Calculated properties

* Ni4In3Sn3 (P2/m), 1 + 1 superlattice: BLYP calculated band-gap energy 0.00 eV